| crystal | space group | system | functional | remark | result | experiment |
|---|---|---|---|---|---|---|
| CsCeCdSe3 | Cmcm | - | DFT (PBEsol) | - | largest spin moment on one atom 0.969 μB | - |
| InMnF3 | C2/m | - | r2SCAN+rVV10 | not the ground state | largest spin moment on one atom 4.361 μB | - |
| Mg2NiBr6 | C2/m | two-dimensional crystal, 1L | DFT-LDA | - | largest spin moment on one atom 1.334 μB | - |
| H2CuSe2O6 | P2_1/c | - | r2SCAN meta-GGA | not the ground state | largest spin moment on one atom 0.701 μB | - |
| TiMnRhGe | F-43m | (110) surface, 8.4 Å film | PBEsol+SOC | - | largest spin moment on one atom 2.721 μB; largest orbital moment on one atom, in size 0.031 μB | - |
| cerium(III) bromide | P6_3/m | - | OFR2 | - | largest spin moment on one atom 0.947 μB | - |
| quadruple perovskite SrFe4Cu3O12 | Im-3 | Mn substituting for Cu, 1 in 6 | r2SCAN meta-GGA | doubtful: differences from other cells or methods may come from unequal k-meshes, smearings or other settings | largest spin moment on one atom 3.461 μB | - |
| (100) chromium diarsenide surface | Cmc2_1 | 9.1 Å thick film | DFT (PBEsol) | doubtful | largest spin moment on one atom 2.656 μB | - |
| GdMnO3 | Pnma | (001) surface, 10.6 Å film | HSE06 hybrid DFT | not the ground state | largest spin moment on one atom 6.943 μB | - |
| Tl2ReBr6 | C2/m | - | r2SCAN+rVV10 | not the ground state | largest spin moment on one atom 2.136 μB | - |
| iron(III) oxide | R-3c | - | r2SCAN meta-GGA | - | largest spin moment on one atom 0.919 μB | ordered moment = 5 μB (α, corundum, for Fe, approximate, neutron diffraction) |
| VSi2O6 | C2/c | (001) surface, 7.5 Å film | HSE06 hybrid DFT | - | largest spin moment on one atom 1.637 μB | - |
| Mg4ZnNi3O8 | P-6m2 | - | r2SCAN meta-GGA | - | largest spin moment on one atom 1.662 μB | - |
| BaCa3Sr2Fe2O12 | P-4 | - | DFT (PBEsol) | - | largest spin moment on one atom 2.283 μB | - |
| Ba3Fe2InO9 | P-3m1 | - | HSE06 hybrid DFT | - | largest spin moment on one atom 3.497 μB | - |
| (001) perovskite InCrO3 surface | - | 5.2 Å thick film | r2SCAN meta-GGA | not the ground state | largest spin moment on one atom 2.491 μB | - |
| LiTl2TiCl6 | P-3m1 | (10-10) surface, 5.9 Å film | r2SCAN meta-GGA | - | largest spin moment on one atom 0.851 μB | - |
| RbGeFBr2 | P2_1/m | V(Br)^0 defect, calculated in a cell of 40 atoms | r2SCAN meta-GGA | doubtful: the result may have an error that comes from the set-up or the analysis | largest spin moment on one atom 0.118 μB | - |
| (100) double perovskite SFRO surface | I4/m | 8.3 Å thick film | r2SCAN+rVV10 | doubtful | largest spin moment on one atom 3.646 μB | - |
| (010) Na3SbCo2O6 surface | C2/m | 9.1 Å thick film | r2SCAN meta-GGA | - | largest spin moment on one atom 2.634 μB | - |
| Cs2MoF6 | P-3m1 | - | r2SCAN meta-GGA | - | largest spin moment on one atom 1.270 μB | - |
| Ba2UCuO6 | I4/m | - | DFT (PBEsol) | - | largest spin moment on one atom 0.555 μB | - |
| (11-20) KGdS2 surface | R-3m | 8.1 Å thick film | r2SCAN meta-GGA | - | largest spin moment on one atom 6.785 μB | - |
| molybdenum triiodide | Pmmn | Te(I) defect (site 2 of 4), 1 out of 24 | rVV10 | doubtful: this method may have relaxed the cell to another structure than the given one | largest spin moment on one atom 1.836 μB | - |